When the reaction O-H* + Si2Cl6 → O-Si(SiCl3)Cl2* + HCl at a full inhibitor layer of (dimethylamino)trimethylsilane (bound by SiMe3(NMe2) + H* → SiC3H9* + C2H7N; 2.8 per nm²) on OH-terminated amorphous SiO2 (4.1 OH nm⁻²) (1.45 nm² supercell) is calculated with r2SCAN+rVV10 (remark: one patch of a glass that a learned potential made; the slab has a lower form), the reacting H-Cl distance at the transition state is 1.64 Å, the reacting Si-O distance at the transition state is 1.78 Å, the reacting O-H distance at the transition state is 1.12 Å and the reacting Si-Cl distance at the transition state is 2.63 Å.